First-principles data

* amorphous InGaZnO4 of low density (5.53 g/cm³), O atom (bonded to 2 In, 1 Ga and 1 Zn; 3.61 Å from the defect) at an O vacancy (charge 0; the missing O was bonded to 2 In and 2 Zn; nearest metals In at 1.6 Å, In at 1.9 Å, Zn at 2.4 Å, Zn at 3.1 Å and Ga at 3.6 Å): LAK on r2SCAN geometries (remark: such values missed their lab check; a learned potential made the glass) ¹⁷O NMR quadrupolar coupling parameter C_Q 2.01 MHz